DFT results

When an As dopant on an O site (As_O) in monoclinic zirconium oxide (3-fold Zr-coordinated O site, mean distance 2.09 Å, total magnetic moment 0 μB for q = +5 and 1 μB for q = +4, metastable configuration for q = +4) is calculated with HSE06 (remark: it has rearranged away from the named sites; one charge is never the lowest (negative U); the host also self-traps holes; such values missed their lab check), the emission FWHM at 0 K for hole capture in charge state +4 is 0.52 eV.

When the band of the symmetric N-C stretch of CH3 bonded to N (mixed with the rock of CH3 bonded to N; Si-N stretch of N bonded to two C and Si; the higher in wavenumber of 2 such; one mode per cell) at the reacting site after the step O-SiMe3* + SiH(NMe2)3 → O-SiH(NMe2)2* + SiMe3(NMe2) (earlier: SiMe3(NMe2) binds at O-H and loses NMe2 as HNMe2) on OH-terminated α-cristobalite SiO2(101) with 4.9 single Si-OH groups per nm² (cell covering 1.6 square nanometres) is calculated with r2SCAN+rVV10 (remark: not checked against measurements; the product may have lower forms), the out-of-plane IR intensity per cell is 18 km/mol.

We ran HSE06 on r2SCAN geometries on an H on metal at interstitial H (charge -1) in amorphous 4:1:1 indium-gallium-zinc oxide (remark: such values missed their lab check, which had only other elements; a learned potential made the glass; some sites aren't minima in HSE06; some sites include a lasting rearrangement of the glass; most sites probably have a lower form) and found that its arithmetic mean of the ²H C_Q magnitudes at 28 sites is 0.058 MHz, its minimum magnitude of the ²H quadrupolar coupling constant C_Q over 28 sites is 0.028 MHz, its max. absolute ²H QCC (C_Q, 28 sites) is 0.081 MHz, its ²H C_Q magnitude std. dev. (1σ, 28 sites) is 0.015 MHz and its ⟨abs(C_Q)⟩ of ²H over 7 sites bonded to 2 In is 0.054 MHz.

When a surface Si atom (bonded to 3 Si, and to N of the adsorbate; 1.4 Å below the adsorbate-free surface's top heavy atom) beside reacted HfCp(NMe2)3 (split into C9H17FHfN2 (with F from the slab, with no bond to the surface) and C2H6N (on Si)) on 2×1-reconstructed Si(100) slab with both atoms of every dimer singly F-terminated (θ = 0.85 nm⁻²) is calculated with HSE06 ΔSCF on r2SCAN+rVV10 geometries (remark: its lab check passed, but had no case like this; other products may be lower; less sure, as electrons probably drifted into a level that the hole pulls down), the Si 2p3/2 BE (vs. E_vac of the adsorbate-free surface, one-point calibration to experiment) is 106.21 eV and the ΔBE(Si 2p3/2) vs. the substrate peak is 0.49 eV.

We ran HISS on the C vacancy near the interface of a SiO2 layer on 4H-SiC(1-100) (in 4H-SiC at 0.2 Å from interface 1, a (1O, 3Si)-coordinated site) (remark: one site in one model; one charge is only metastable; the defect moves or rebonds away from this site; its rebonding leaves an atom further out short of a bond; not converged with the cell's size; the same calculation in HSE06 missed its lab check) and found that its E(0/-2) − E_V in terms of the 4H-SiC valence band edge is 4.26 eV and its E(-1/-2) − E_V in terms of the 4H-SiC valence band edge is 4.25 eV.

We ran RPBE on rescaled r2SCAN geometries on Br migration by the interstitial mechanism in Ta2N in P-31m (remark: not checked against measurements; the lowest interstitial has a host atom off its site, which may take a high barrier to reach; in the undisturbed crystal it would dissolve less, bind to vacancies more strongly and perhaps move faster; the small cell strains the interstitial, raising its energy; the small cell strains the saddle, raising its energy; reaching this path from the most stable site may cost more) and found that its activation barrier for 3D migration neglecting zero-point vibrational energy is 2.04 eV and its ZPE-corrected 3D migration barrier (ZPE from r2SCAN) is 2.04 eV.

We ran PBEsol + Landauer transport on P solutes at the symmetric Σ11 (332)[1-10] tilt boundary in fcc Cu (replacing Cu, 3.34 solute atoms per nm²) (remark: the same calculation in r2SCAN missed its lab check on pure metals' clean boundaries; may not be converged) and found that its RA_doped − RA_clean is 0.174 fΩ m², its ASR (area-specific resistance) is 0.356 fΩ m², its mean electron reflection probability is 28.6 % and its Landauer conductance per unit cross-sectional area is 0.8020 ×10¹⁵ S/m².

We ran r2SCAN+rVV10 on an S atom (bonded to H and C, and to Hf of the surface) of intact adsorbed MeSH on monoclinic HfO2(-111) fluorinated to 18.3 F atoms/nm² (θ = 0.76 nm⁻²) (remark: the surface is metastable, as it has a lower form; a bond of the surface opens) and found that its S-H bond distance is 1.34 Å, its S-C bond distance is 1.82 Å, its S(adsorbate)-Hf(surface) bond distance is 2.92 Å and its height along the surface normal, measured from the adsorbate-free slab's topmost heavy atom is 0.7 Å.

When a Ga atom (bonded to 3 O and 1 H; to 4 O without the defect; 1.75 Å from the defect) at an O vacancy holding two H (charge +2; as one H on metal and a hydroxyl; the missing O was bonded to 3 Ga; nearest metals Ga at 1.9 Å, Ga at 2.0 Å, Ga at 2.4 Å, In at 3.3 Å and Ga at 3.3 Å) in a-In-Ga-O (cation ratio In:Ga = 1:1) is calculated with r²SCAN (remark: not checked against measurements; a learned potential made the glass; without the cell's charged background, about 0.2 eV higher per unit of positive charge; with the core hole its sign may differ), the initial-state contribution to the Ga 1s binding energy shift from the average over Ga atoms in the defect-free film is 0.67 eV and the initial-state Ga 1s core-level binding energy shift relative to the same atom in the defect-free structure is 0.76 eV.

When the reaction N-H* + MgCp2 → N-Mg(C5H5)* + CpH (first ligand exchange) on TiN(111), with a full layer of NH in the places of the next N (cell cross-section 0.93 nm² parallel to the surface) is calculated with RPBE//r2SCAN+rVV10 (remark: not checked against measurements), the E_ads before reaction (negative = bound) is 0.31 eV, the reaction energy from separated reactants to separated products is -0.18 eV, the reaction energy excluding product desorption (separated reactants to adsorbed products) is 0.35 eV and the E_des (product) is -0.53 eV.

We ran r2SCAN+rVV10 on methanol adsorbed on clean Ni(100) (non-dissociative adsorption, θ = 1.04 nm⁻²) and found that its length of the shortest adsorbate-to-surface O-Ni bond is 2.12 Å, its maximum adsorption-induced C–O bond length change is 0.034 Å, its maximum adsorption-induced O–H bond length change is 0.013 Å and its maximum adsorption-induced C–H bond length change is -0.006 Å.

When tetragonal (P4mm) PbZr0.5Ti0.5O3(001) sandwiched between short-circuited Al(001) electrodes (16 cation planes thick, ending in (Zr,Ti)O2 below and PbO above, ordered alloy, fcc Al strained to fit the film, abrupt single-domain model, polarized toward the top interface) is calculated with RPBE on r2SCAN+rVV10 geometries (remark: the same calculation in HSE06 missed its lab check; an electrode reconstructed; carriers spilled into the film in r2SCAN+rVV10, so barriers and fields reflect a pinned band edge, not the interface), the E_C − E_F at the interface that the polarisation points away from is -0.20 eV, the electron Schottky barrier height with polarization pointing toward the interface is 0.68 eV, the p-type SBH (polarization away from the interface) is 2.68 eV and the φ_Bp at the interface where P points from the film into the electrode is 1.80 eV.